Computed values

Crystal & Symmetry & System & Functional & Theoretical electronic band gap [eV] & observed \\
\hline
PdNi2Zn3 & P4/mmm & - & HSE06 & 0.00 & - \\
zinc-blende indium monophosphide & - & +2.4% [110]/[001] shear strain & r²SCAN+SOC & 0.93 & unstrained InP (sphalerite, F-43m): band gap = 1.35 eV (at Γ) \\
La$_2$RuAgC & #123 & - & r2SCAN & 0.00 & - \\
CsAsS$_2$ & #166 & - & TASK & 1.35 & - \\
Ge3TiO8 & Pmmm & on the lattice of Ge3SiO8 & PBEsol & 1.53 & - \\
MgZnSe2 & P-4m2 & 4 + 4 superlattice & RS-DDH & 2.95 & - \\
KNaC$_2$N$_2$ & #26 & - & evGW0@r²SCAN & 10.22 & - \\
TaW$_2$N$_3$ & #123 & - & optB86b-vdW & 0.00 & - \\